Simulation summary

| crystal | case | method | remark | lowest unoccupied level of the slab (after the step, with any gaseous product gone, relative to vacuum) [eV] |
|---|---|---|---|---|
| Si(111) with a monolayer of H (one on each outermost Si atom) | etch step (*Si)3Si• + CF3I(g) → (*Si)3SiI + CF3(g) (the dangling bond taking I from CF3I), 1.15 nm² cell | HSE06-D3(BJ)//r2SCAN+rVV10 | its k-points omit Γ, so the gap may be too wide | -3.61 |